RPBE run on pseudomorphic Ru film on Cu(110) (remark: the same calculation in r2SCAN+rVV10 missed its lab check on wetting) finished: formation energy per atom of monolayer 1 relative to the unstrained bulk metal (negative = wetting) = 1.43 eV, ΔE per atom for adding monolayer 2 from unstrained bulk metal = -0.26 eV, ΔE per atom for adding monolayer 3 from unstrained bulk metal = 0.45 eV, Δγ for the first monolayer, bulk-metal reference = 2.41 J m⁻², E_b(1 ML) = (E_slab + N E_atom − E_ML/slab)/N = 4.54 eV, energy change per atom on swapping the first monolayer with the substrate's outermost layer = -0.59 eV